When MgBaSi (Pnma) is calculated with DFT (r2SCAN) (remark: doubtful), the c lattice constant is 8.459 Å.
When Sb at the Cr position (Sb_{Cr}) in Cr2LaSi2C (P4/mmm) (1-in-8 replacement) is calculated with DFT (PBEsol), the c lattice constant is 5.393 Å, the average distance from the impurity site to the 2 nearest atoms is 2.230 Å and the per-atom volume change ΔV/V_0 is 4.338 %.
When Mo at a substitutional site (Mo_{Se}) in trigonal Se (P3121) (5.56% Mo doping) is calculated with r²SCAN+rVV10, the c lattice constant is 5.017 Å, the average distance from the impurity site to the 2 nearest atoms is 2.466 Å and the per-atom volume change ΔV/V_0 is -6.764 %.
We ran DFT (r2SCAN) on Al2Pd5Y (Fmmm) and found that its c lattice constant is 14.89 Å.
When Si at the O position (Si_{O}) in Al2NiO4 (I41/amd) (1-in-16 replacement) is calculated with DFT (PBEsol), the c lattice constant is 8.088 Å, the average distance from the impurity site to the 4 nearest atoms is 2.167 Å and the per-atom volume change ΔV/V_0 is 5.172 %.
We ran DFT (PBEsol) on Lu substituting for Au in L10 AuCu (P4/mmm) (1 in 16) and found that its c lattice constant is 3.458 Å, its average distance from the impurity site to the 12 nearest atoms is 2.802 Å and its per-atom volume change ΔV/V_0 is 1.436 %.